Computed values

r²SCAN+rVV10 shifted to the HSE06 gap predicts that ScInCl6 in C2 has an onset of direct absorption at 1 per μm of 4.95 eV, a computed onset above band gap of 0.11 eV, an onset of direct absorption at 10 per μm of 5.03 eV, a direct absorption at 589 nm of 0.00 per μm and an efficiency of an ideal solar cell 0.5 μm thick by direct absorption of 0.0 %.